Computed values

Calculations on the reaction N2H4* → 2 NH2* on Ru(0001) precovered with 1.3 PhEt per nm² (1.59 nm² cell, PhEt: ethylbenzene) with harmonic transition-state theory on optB88-vdW//rev-vdW-DF2 (remark: the same calculation in rev-vdW-DF2 missed its lab check on clean surfaces' barriers; any barrier to entering the layer is left out) yield a log10(s_r) at 300 °C, with s_r the reactive sticking coefficient without blocking by the layer of 0.0. With harmonic transition-state theory on RPBE//rev-vdW-DF2, we obtain for HCOOH(a) → COOH(a) + H(a) on the Mo(110) surface with a preadsorbed bromine density of 5.3 atoms/nm² (in-plane cell area 1.12 nm²) (remark: the barrier may be too high, as the path starts above the reactants' lowest state; the layer rearranges into a higher form than its reference, and a lower one may exist; any barrier to entering the layer is left out) a log10(s_r) at 300 °C, with s_r the reactive sticking coefficient without blocking by the layer of -7.6. Calculations on the reaction Rh(acac)3* → Rh(CH3C(O)CHC(CH2)O)(acac)2* + H* on Rh(111) precovered with 7.6 H per nm² (1.57 nm² cell, acac: acetylacetonate) with harmonic transition-state theory on r2SCAN+rVV10//rev-vdW-DF2 (remark: the same calculation in rev-vdW-DF2 missed its lab check on clean surfaces' barriers; any barrier to entering the layer is left out; the slab's lower magnetic state isn't used; may be too fast, as any rise to the separated fragments isn't counted) yield a log10(s_r) at 300 °C, with s_r the reactive sticking coefficient without blocking by the layer of 0.0.